Computed values

Compound	System	Functional	Remark	Result
the gas-phase dissociation HfCl4(NMe3) → HfCl4 + NMe3	-	PBE0-D3(BJ)//ωB97X-D3(BJ)	not checked against measurements	bond dissociation energy at 0 K 1.02 eV
the reaction CH2C(O)CCO* + O* → CHC(O)CCO* + OH* on Ir(211)	-	rev-vdW-DF2	this method missed its lab check	Ea relative to separately adsorbed reactants 1.73 eV
gas-phase reaction HN(CH3)2 → CH3NHCH2 + H	-	optB88-vdW//PBE0-D3(BJ)	not checked against measurements	ΔHr(T = 298 K) 371.7 kJ mol⁻¹
Si4O5N2 on Si(001)	Si dangling bond (backed by three Si, a model of the Pb1 centre) near the interface, 1.0 Å into the Si from interface 2, total charge +1, reaction: Si-H → bare Si + H in a nearby bond	r²SCAN + harmonic transition-state theory	one path at one site in one model; the products have a lower arrangement; only H's modes are counted; no tunnelling; the same calculation in HSE06 missed its lab check	hydrogen/deuterium rate ratio of the back reaction at 125 °C 2.2; hydrogen/deuterium rate ratio of the back reaction at 400 °C 1.7
the gas-phase reaction RuCp2 + H2 → RuCpH + CpH	-	PBE0-D3(BJ)	not checked against measurements; the saddle lies below the separated products; oxidative addition wasn't searched	one-step activation enthalpy at 298 K relative to the separated reactants 193.4 kJ mol⁻¹; activation entropy ΔS‡ at 298 K and 1 bar, elementary step, referenced to the isolated reactants -88 J/(mol K)
the reaction RhCl(CO)2* + Si* → Rh(CO)2* + SiCl* on Rh(211)	-	RPBE//rev-vdW-DF2	the barrier may be too low, as DFT didn't follow the whole path; a much lower path may exist	Ea relative to separately adsorbed reactants 1.43 eV
SiF₂I₂* → SiFI₂* + F* step on the Si-terminated PtSi(011) slab (axes b < a < c)	-	rev-vdW-DF2	a lower path, on which other bonds change too, may exist; further bonds break past the saddle	Si-F bond length in the transition state (breaking bond) 1.79 Å; magnitude of the TS imaginary frequency with the slab atoms held fixed 94 1/cm; net Bader charge of the adsorbate at the transition state -0.42 e; ZPVE correction to the forward barrier height -0.05 eV
amorphous In-Ga-Zn oxide (In:Ga:Zn = 10:1:1)	O atom (bonded to 3 In and 1 Ga; 3.84 Å from the defect) at interstitial H (charge -1; as a hydroxyl; nearest metals In at 2.6 Å, In at 2.6 Å, In at 2.6 Å, In at 2.7 Å and In at 3.4 Å)	r2SCAN meta-GGA	such values missed their lab check; a learned potential made the glass; it may ionize in a larger cell; metals trap two of the electrons, and in HSE06 such forms are almost never as stable as charge +1	¹⁷O quadrupolar coupling constant C_Q 2.39 MHz; ηQ 0.87
Ru(chd)(CO)3 adsorbed on Ru(0001) precovered with 5.0 O per nm²	1.59 nm² cell, chd: 1,3-cyclohexadiene	rev-vdW-DF2	-	net QTAIM charge on the adsorbate -1.14 e; work function shift upon adsorption -0.85 eV; highest harmonic wavenumber of the adsorbate 3101 1/cm
amorphous In-Ga-Zn oxide (In:Ga:Zn = 3:1:1)	O atom (bonded to 1 In, 1 Ga and 1 Zn at 1.83 to 2.06 Å), defect-free, quenched sample 3	r²SCAN with semicore states	such values missed their lab check; a learned potential made the glass	¹⁷O quadrupolar coupling constant C_Q 5.70 MHz
β-Ga₂O₃	migration of the boron interstitial, path: the lowest for long-range travel along one line, charge +3	HSE06 hybrid DFT	a rival form or path lies close; not checked against measurements	volume of migration, defined as +∂Em/∂p 0.6 Å3; strain derivative of the migration barrier for biaxial strain in the (001) plane (tensile positive) -95 meV/%; strain derivative of the migration barrier for uniaxial stress along [100] (tensile strain positive) -57 meV/%
β-Si₃N₄ (0001) surface with NH₂ and NH densities of 6.0 and 6.0 nm⁻², respectively	reaction Hf-N-H* + BCl3 → Hf-N-BCl2* + HCl (next cycle's ligand exchange; following N-H* + HfCl4 → N-HfCl3* + HCl and then N-HfCl3* + NH3 → N-HfCl2(NH2)* + HCl and then N-HfCl2(NH2)* + NH3 → N-HfCl(NH2)2* + HCl and then N-HfCl(NH2)2* + NH3 → N-Hf(NH2)3* + HCl; the grafted Hf is bonded to one N and two NH2 of the surface), surface cell area 1.50 nm²	HSE06-D3(BJ)//r²SCAN+rVV10	r2SCAN+rVV10 missed its lab check on barriers	activation barrier relative to an intermediate 0.91 eV; ETS − E(separated reactants) -1.84 eV; reverse barrier height with respect to an intermediate 1.34 eV; maximum uphill energy along the full pathway through desorption, from any state to any later one 1.39 eV